First-principles data

wurtzite AlN, aluminum interstitial, spin magnetic moments of 0 and 1 μB in charge states +3 and +2, respectively, metastable in charge state +2 by r2SCAN (remark: one charge is never the lowest (negative U); from an extrapolated curve; such values missed their lab check) -> relaxation energy (charge +2, from the geometry of charge +3) 1.44 eV
beta-Si3N4 (P63/m), Si on N's site next to interstitial H, on the N site with 3 Si neighbours at a mean 1.74 Å, net spin 0 μB at charge +2 and 1 μB at charge +1, in a metastable form at charge +2 by r2SCAN (remark: one charge is never the lowest (negative U); the pair isn't bound at some charges; such values missed their lab check) -> relaxation energy (charge +2, from the geometry of charge +1) 1.24 eV, Huang Rhys factor (charge +2, from the geometry of charge +1) 27, effective phonon energy (charge +2, along the +2/+1 configuration coordinate) 41 meV, relaxation energy (charge +1, from the geometry of charge +2) 1.63 eV, Huang Rhys factor (charge +1, from the geometry of charge +2) 38, effective phonon energy (charge +1, along the +2/+1 configuration coordinate) 39 meV
diamond cubic Si (Fd-3m), In on Si's site next to interstitial O, net spin 1 μB at charge 0 and 0 μB at charge -1 by r2SCAN (remark: the pair isn't bound at some charges; such values missed their lab check) -> relaxation energy (charge -1, from the geometry of charge 0) 0.30 eV
4H-SiC (P63mc), S on C's site next to interstitial C, on the hexagonal site of C, net spin 0 μB at charge 0 and 1 μB at charge -1 by r2SCAN (remark: it has rearranged away from the named sites; such values missed their lab check) -> relaxation energy (charge 0, from the geometry of charge -1) 0.48 eV, Huang Rhys factor (charge 0, from the geometry of charge -1) 8.0, effective phonon energy (charge 0, along the 0/-1 configuration coordinate) 54 meV, effective phonon energy (charge -1, along the 0/-1 configuration coordinate) 52 meV, emission width at 0 K (hole capture at charge -1) 0.41 eV
β-Ga$_2$O$_3$ (C2/m), hydrogen interstitial defect neighboring lithium at the gallium position, Ga site in a shell of 4 O, mean radius 1.84 Å, charge states +2 and +1 with net moments of 1 μB and 2 μB respectively by HSE06 (remark: the same atoms are lower as another defect; such values missed their lab check) -> relaxation energy (charge +2, from the geometry of charge +1) 1.33 eV, Huang Rhys factor (charge +2, from the geometry of charge +1) 15, effective phonon energy (charge +2, along the +2/+1 configuration coordinate) 88 meV, effective phonon energy (charge +1, along the +2/+1 configuration coordinate) 29 meV
zinc-blende InP (F$\bar{4}$3m), platinum at the indium position, total spin moment of 2 μB in the +1 charge state and 3 μB in the 0 charge state by r2SCAN (remark: the spin is unsure; such values missed their lab check) -> relaxation energy (charge +1, from the geometry of charge 0) 0.09 eV, Huang Rhys factor (charge +1, from the geometry of charge 0) 6.0, effective phonon energy (charge +1, along the +1/0 configuration coordinate) 12 meV, relaxation energy (charge 0, from the geometry of charge +1) 0.11 eV, Huang Rhys factor (charge 0, from the geometry of charge +1) 6.8, effective phonon energy (charge 0, along the +1/0 configuration coordinate) 13 meV
m-HfO$_2$, hydrogen interstitial defect neighboring indium at the hafnium position, total spin moment of 0 μB in the 0 charge state and 1 μB in the -1 charge state by HISS (remark: one charge is never the lowest (negative U); such values missed their lab check) -> relaxation energy (charge 0, from the geometry of charge -1) 1.14 eV, Huang Rhys factor (charge 0, from the geometry of charge -1) 28, effective phonon energy (charge 0, along the 0/-1 configuration coordinate) 34 meV, effective phonon energy (charge -1, along the 0/-1 configuration coordinate) 31 meV
cubic C (Fd$\bar{3}$m), tungsten substitutional, spin magnetic moments of 1 and 0 μB in charge states -1 and -2, respectively, metastable in charge state -1 by r2SCAN (remark: such values missed their lab check) -> relaxation energy (charge -1, from the geometry of charge -2) 0.29 eV, Huang Rhys factor (charge -1, from the geometry of charge -2) 8.9, effective phonon energy (charge -1, along the -1/-2 configuration coordinate) 33 meV, relaxation energy (charge -2, from the geometry of charge -1) 0.35 eV, Huang Rhys factor (charge -2, from the geometry of charge -1) 10, effective phonon energy (charge -2, along the -1/-2 configuration coordinate) 35 meV
alpha-quartz SiO$_2$, sodium interstitial defect neighboring germanium at the silicon position, spin magnetic moments of 1 and 0 μB in charge states 0 and -1, respectively, metastable in charge state 0 by HSE06 (remark: it has rearranged away from the named sites; one charge is never the lowest (negative U); such values missed their lab check) -> relaxation energy (charge 0, from the geometry of charge -1) 1.32 eV, Huang Rhys factor (charge 0, from the geometry of charge -1) 34, effective phonon energy (charge 0, along the 0/-1 configuration coordinate) 31 meV, relaxation energy (charge -1, from the geometry of charge 0) 1.42 eV, Huang Rhys factor (charge -1, from the geometry of charge 0) 37, effective phonon energy (charge -1, along the 0/-1 configuration coordinate) 32 meV
diamond-cubic Ge (Fd$\bar{3}$m), strontium substitutional by DD-RSH-CAM (remark: an unsure finite-size correction; not converged with the cell's size; a charge may not be stable; unreliable, as a larger cell changes the relaxation energy greatly; this method missed its lab check on levels) -> relaxation energy (electron capture at charge -1) 0.27 eV
theta-Al$_2$O$_3$, nitrogen at the oxygen position, 4-fold Al-coordinated O site, mean distance 1.93 Å, total magnetic moment 1 μB for q = 0 and 0 μB for q = -1, metastable configuration for q = 0 by HISS (remark: such values missed their lab check) -> relaxation energy (charge 0, from the geometry of charge -1) 1.68 eV, Huang Rhys factor (charge 0, from the geometry of charge -1) 28, effective phonon energy (charge 0, along the 0/-1 configuration coordinate) 54 meV, relaxation energy (charge -1, from the geometry of charge 0) 1.87 eV, Huang Rhys factor (charge -1, from the geometry of charge 0) 26, effective phonon energy (charge -1, along the 0/-1 configuration coordinate) 67 meV
Hf1 O4 Zr1 (Pc), germanium at the hafnium position, total spin moment of 1 μB in the -1 charge state and 0 μB in the -2 charge state by HISS (remark: one charge is never the lowest (negative U); such values missed their lab check) -> relaxation energy (charge -1, from the geometry of charge -2) 1.42 eV, Huang Rhys factor (charge -1, from the geometry of charge -2) 27, effective phonon energy (charge -1, along the -1/-2 configuration coordinate) 47 meV, relaxation energy (charge -2, from the geometry of charge -1) 1.38 eV, Huang Rhys factor (charge -2, from the geometry of charge -1) 29, effective phonon energy (charge -2, along the -1/-2 configuration coordinate) 43 meV
bixbyite In2O3 (Ia-3), Hf on In's site next to a vacancy of O, on the In site with 6 O neighbours at a mean 2.19 Å, net spin 0 μB at charge +3 and 1 μB at charge +2 by HSE06 (remark: the pair isn't bound at some charges; such values missed their lab check) -> relaxation energy (charge +3, from the geometry of charge +2) 0.68 eV, Huang Rhys factor (charge +3, from the geometry of charge +2) 24, effective phonon energy (charge +3, along the +3/+2 configuration coordinate) 22 meV, effective phonon energy (charge +2, along the +3/+2 configuration coordinate) 15 meV